DFT results

[r²SCAN] an extra O atom in amorphous Al60Ti40, in one cell, at the most stable site, with nearby atoms Ti 1.95, Ti 1.99, Ti 2.08, Ti 2.14, Ti 2.20 Å away (remark: a learned potential made the glass): oxygen vibrational wavenumber in the fixed host (lowest of three modes) = 325 1/cm, partial-Hessian vibrational frequency (only the O atom displaced, middle of three modes) = 382 1/cm, wavenumber of the highest of three localised oxygen modes in a rigid host = 574 1/cm
[rev-vdW-DF2] subsurface interstitial O under the Si-terminated MnP-type RhSi(011) surface, axes b < a < c, 1.3 O atoms/nm², most stable site 2.15 to 4.3 Å deep (remark: a whole plane shifted sideways, so it may depend on the slab's size): ν_min(O) (lowest of 3 modes, fixed host) = 227 1/cm, intermediate frequency among the three frozen-host vibrational modes of the oxygen atom = 309 1/cm, wavenumber ν̃ of the highest of three localised oxygen vibrations in a static lattice = 719 1/cm
[r²SCAN] additional O atom in a-Ti35Si22N43, in one cell, at the highest saddle of the easiest endless path, with nearby atoms Si 1.70, Ti 1.98, Ti 2.09 Å away (remark: a learned potential made the glass; no mode is imaginary here, as the unstable one also moves the host): oxygen vibrational wavenumber in the fixed host (lowest of three modes) = 146 1/cm, partial-Hessian vibrational frequency (only the O atom displaced, middle of three modes) = 353 1/cm, wavenumber of the highest of three localised oxygen modes in a rigid host = 673 1/cm
[r²SCAN] an extra O atom in amorphous Ru70Ta30, in one cell, at the most stable site, with nearby atoms Ta 2.05, Ta 2.08, Ru 2.11, Ta 2.27, Ru 2.35 Å away (remark: a learned potential made the glass): oxygen vibrational wavenumber in the fixed host (lowest of three modes) = 167 1/cm, partial-Hessian vibrational frequency (only the O atom displaced, middle of three modes) = 404 1/cm, wavenumber of the highest of three localised oxygen modes in a rigid host = 547 1/cm